Simulation summary

[r2SCAN+rVV10] Si₂CN₄(100) on Cu(110) (remark: this method missed its lab check): optical dielectric constant of the film along the surface normal = 2.89
[r2SCAN+rVV10] CaF₂(111) on Ag(111) (remark: an idealized interface; this method failed its lab check): frozen-ion inverse interfacial capacitance = 3.8 m²/F, ΔEOT (frozen ions) = 1.3 angstrom
[r2SCAN+rVV10] F-43m AlAs(110) on P-4m2 InGaP2(100) [zincblende (110)], fit 2: interface separation work (W_sep) = 1.96 J m⁻², shortest interatomic distance across the interface = 2.36 angstrom, interface dipole energy = -0.22 eV
[r2SCAN+rVV10] Cu(110) on CaZn₂As₂(0001): shortest interatomic distance across the interface = 2.41 angstrom, interface dipole potential = 0.26 eV